Ca2BN2F (Pnma), at 300 K / r2SCAN / phonon thermal conductivity in the a direction inside one 100 nm grain 3.1 W/m-K / single-grain lattice thermal conductivity κl (b axis, 100 nm grain) 5.7 W/m-K / intragrain lattice thermal conductivity along c for a grain size of 100 nm 2.2 W/m-K